Computed values

hydroxylated α-Al2O3(0001), with 15.3 bridging OH per nm², reaction O-TaCl4* + H2O → O-TaCl3(OH)* + HCl (co-reactant's ligand exchange; following O-H* + TaCl5 → O-TaCl4* + HCl; the grafted Ta is bonded to one O and two OH of the surface), slab area 1.37 nm² per cell
functional: r2SCAN+rVV10
remark: so low a frequency is only rough
transition-state ν_imag (lower bound): 108 cm^-1